First-principles data

r²SCAN run on BaSr2WN4 (Pbca) finished: distance to the next valence band = 0.00 eV